DFT results

| Compound | Symmetry | Theory | Result |
|---|---|---|---|
| La2Ge3Te5Se5 | Pmn21 | vdW-DF3-opt2 | average volume per atom 27.7 Å³/atom |
| Rh₂PtCaO₆ | Cmmm, orthorhombic | r2SCAN | maximum atomic magnetic moment μ_max 0.38 Bohr magnetons; magnetization 0.16 T; absolute value of the spin polarization at E_F 42 %; energy of the lowest non-ferromagnetic order relative to the ferromagnetic state 7 meV per magnetic atom |